| compound | method | remark | activation barrier from the adsorbed reactant [eV] |
|---|---|---|---|
| CHOH* → HCO* + H* on Ru(10-15) | rev-vdW-DF2 | this method missed its lab check | 0.62 |